## CoPt3O6 (Cmmm), external pressure of 2 GPa
DFT-r2SCAN results
remark: not the ground state
total magnetic moment per atom: 0.3 μB per atom

## Be3HgTe4 (P-43m), +3% biaxial strain in (110), no Poisson relaxation
DFT (LDA) results
strain energy Es: 18.02 meV atom⁻¹
⟨σ∥⟩ (tension positive): 3.728 GPa

## Ba2GeO4 (I4/mmm), uniaxial [001] strain of -1%
HISS results
cell volume per atom: 14 Å^3/atom

## La3YO (Pm-3m), external pressure of 0.5 GPa
SCAN+rVV10 results
near-Fermi-level density of states (DOS, window half-width ≈ 0.2 eV): 0.757 states/eV per atom

## AlInSiS (Cc)
GW (G₀W₀@PBE) results
calculated band gap: 1.8 eV

## BeCd3TeS3 (R3m)
DFT-HSE06 results
ΔHf: -0.7 eV per atom

## HfMoTi2S8 (P3m1)
r2SCAN+rVV10 results
remark: without LO-TO splitting
maximum zone-center phonon frequency (no LO-TO splitting): 396 1/cm

## Mo2RhS2Se4 (P3m1)
optB88-vdW results
ΔHf: -0.5 eV per atom

## In2GaAl3Se3S3 (P31m)
r2SCAN+D3(BJ) results
calculated band gap: 1.6 eV

## Tl2AgIrCl6 (P-3m1), same cell size and shape as Cs2AgIrCl6
SCAN results
calculated band gap: 2.3 eV

## chalcopyrite ZnGeP2, (110) plane strained biaxially by +1%
DFT-PBEsol results
remark: doubtful
total (electronic + ionic) dielectric constant: 14
measured: unstrained ZnGeP2 (chalcopyrite, I-42d): static permittivity 11.48

## AlB4P5 (R3m)
DFT-PBEsol results
cell volume per atom: 13 Å^3/atom

## B11 TiAu (P4/nmm), uniaxial [001] strain of +1.6%
DFT-r2SCAN results
lowest zone-center optical phonon frequency (negative if imaginary): 98.01 1/cm

## Ba4RhAsBrCl (P2/m), -1% uniaxial strain along [010]
DFT-HSE06 results
calculated smallest direct gap: 1.447 eV

## BaCdF4 (Cmc21)
DFT-PBEsol results
bulk modulus K: 48 GPa

## LaInTe2 (R3m), -2% uniaxial strain along [11-20]
vdW-DF results
strain energy Es: 1.691 meV atom⁻¹
uniaxial tensile stress (negative in compression): -0.656 GPa

## Sr2Ti2SnO8 (C2/m)
DFT-PBEsol results
ΔHf: -2.8 eV per atom

## ordered Hf3Te0.5Se1.5 (Amm2)
r2SCAN+rVV10 results
remark: without LO-TO splitting
maximum zone-center phonon frequency (no LO-TO splitting): 210 1/cm

## LuAgSn (P63mc), same cell size and shape as ScAgSn
BLYP results
near-Fermi-level density of states (DOS, window half-width ≈ 0.2 eV): 0.158 states/eV per atom

## NiCoO2 (R-3m), (0001) plane strained biaxially by +3.6%
DFT-HSE06 results
near-Fermi-level density of states (DOS, window half-width ≈ 0.2 eV): 0.089 states/eV per atom
strain energy Es: 27.48 meV atom⁻¹
⟨σ∥⟩ (tension positive): 12.27 GPa

## ordered HgS0.25Se0.75 (R3m)
MACE-MPA-0 (machine-learned potential) results
lowest zone-center optical phonon frequency (negative if imaginary): 18.74 1/cm

## InAl2GaAs2Sb2 (Pm), -1.5% biaxial strain in the (010) plane
DFT-r2SCAN results
lattice parameter a: 6.876 angstrom
unit cell dimension b: 4.303 angstrom
unit cell dimension c: 7.236 angstrom
mass density: 4.901 g/cm³
⟨dNN⟩: 2.523 angstrom
shortest As nearest-neighbour distance: 2.419 angstrom

## Mg5PdZn (P4/mmm)
rev-vdW-DF2 results
ΔHf: -0.2 eV per atom

## PtTeBr2 (P21/m)
SCAN+rVV10 results
electron effective mass: 0.44 m₀